Calculated properties

At the DFT (r2SCAN) level, S on O's site in beta-Ga2O3 (C2/m) (on the O site with 3 Ga neighbours at a mean 1.91 Å, net spin 1 μB at charge +1 and 0 μB at charge 0) (remark: one charge is never the lowest (negative U); the host also self-traps holes; such energies were too low in their lab check) shows a Franck-Condon photoionization energy for hole release from charge +1 of 1.23 eV.
According to DD-r²SCAN, Ti_{Hf}–Mg_{Hf} in monoclinic HfO2 (P21/c) (M_tot = 1 μ_B at q = -1, M_tot = 0 μ_B at q = -2) (remark: one charge is never the lowest (negative U); the host also self-traps holes; such values missed their lab check) has a Franck-Condon photoionization energy for hole release from charge -1 of 3.04 eV.
According to hybrid DFT (HSE06), O_{N}–B_{Si} in beta-Si3N4 (P63/m) (nitrogen site having 3 silicon neighbours, mean distance 1.74 Å, excess of spin-up over spin-down worth 1 μB at charge -1 and 0 μB at charge -2, charge -1 relaxed to a metastable form) (remark: one charge is never the lowest (negative U); the pair isn't bound at some charges; such energies were too low in their lab check) has a vertical optical transition energy for electron ionization at q = -2 of 3.43 eV and a vertical optical emission energy, defect to valence band, charge -2 before capture of 2.34 eV.
According to DD-r²SCAN, the point defect Mg_{Ti} in anatase TiO2 (M_tot = 1 μ_B at q = +1, M_tot = 0 μ_B at q = 0) (remark: the same atoms are lower as another defect; the host also self-traps holes; such values missed their lab check) has a Franck-Condon photoionization energy for hole release from charge +1 of 2.59 eV.
According to DFT (r2SCAN), the point defect Hf_{Y} in cubic Y2O3 (yttrium site having 6 oxygen neighbours, mean distance 2.28 Å, excess of spin-up over spin-down worth 1 μB at charge 0 and 0 μB at charge -1, charge -1 relaxed to a metastable form) (remark: a lower electronic state was found; one charge would lose its carrier to a band; such energies were too low in their lab check) has a vertical optical transition energy for electron ionization at q = -1 of 0.60 eV.
According to DD-r²SCAN, the point defect In_{Al} in α-Al2O3 (M_tot = 1 μ_B at q = -1, M_tot = 0 μ_B at q = -2) (remark: one charge is never the lowest (negative U); such values missed their lab check) has a vertical optical transition energy for electron ionization at q = -2 of 3.02 eV, a vertical optical emission energy, defect to valence band, charge -2 before capture of 7.12 eV and a Franck-Condon photoionization energy for hole release from charge -1 of 10.13 eV.
At the DFT (r2SCAN) level, C on O's site in bixbyite In2O3 (Ia-3) (net spin 1 μB at charge +5 and 0 μB at charge +4, in a metastable form at charge +4) (remark: it has rearranged away from the named sites; one charge is never the lowest (negative U); the same atoms are lower as another defect; an unsure charge correction; such energies were too low in their lab check) shows a vertical optical transition energy for electron ionization at q = +4 of 1.61 eV.
According to HISS, the point defect Ti_{La} in hexagonal La2O3 (P-3m1) (M_tot = 1 μ_B at q = +2, M_tot = 0 μ_B at q = +1) (remark: the host also self-traps holes; such values missed their lab check) has a Franck-Condon photoionization energy for hole release from charge +2 of 2.36 eV.
At the hybrid DFT (HSE06) level, Al_{Si}–Al_{Si} in diamond cubic Si (M_tot = 1 μ_B at q = -1, M_tot = 0 μ_B at q = -2) (remark: the pair isn't bound at some charges; such energies were too low in their lab check) shows a vertical optical transition energy for electron ionization at q = -2 of 0.28 eV and a vertical optical emission energy, defect to valence band, charge -2 before capture of 0.86 eV.
According to DD-r²SCAN, Ti on Zr's site in monoclinic ZrO2 (P21/c) (net spin 2 μB at charge +2 and 1 μB at charge +1) (remark: the same atoms are lower as another defect; the host also self-traps holes; such values missed their lab check) has a Franck-Condon photoionization energy for hole release from charge +2 of 2.00 eV.
At the hybrid DFT (HSE06) level, the point defect O_{N} in Si2N2O (Cmc21) (M_tot = 0 μ_B at q = -1, M_tot = 1 μ_B at q = -2, metastable state at q = -1) (remark: one charge is never the lowest (negative U); such energies were too low in their lab check) shows a vertical optical transition energy for electron ionization at q = -2 of 2.47 eV and a vertical optical emission energy, defect to valence band, charge -2 before capture of 4.13 eV.
At the DFT (r2SCAN) level, P_{Si}–P_{Si} in alpha-quartz SiO2 (P3221) (M_tot = 1 μ_B at q = -1, M_tot = 0 μ_B at q = -2, metastable state at q = -2) (remark: one charge is never the lowest (negative U); it has rearranged away from the named sites; such energies were too low in their lab check) shows a vertical optical transition energy for electron ionization at q = -2 of 3.05 eV and a vertical optical emission energy, defect to valence band, charge -2 before capture of 3.56 eV.
According to hybrid DFT (HSE06), the point defect v_{O} in alpha-BeO (M_tot = 0 μ_B at q = -2, M_tot = 1 μ_B at q = -3) (remark: a lower electronic state was found; one charge is never the lowest (negative U); such energies were too low in their lab check) has a vertical optical transition energy for electron ionization at q = -3 of 2.89 eV and a vertical optical emission energy, defect to valence band, charge -3 before capture of 6.67 eV.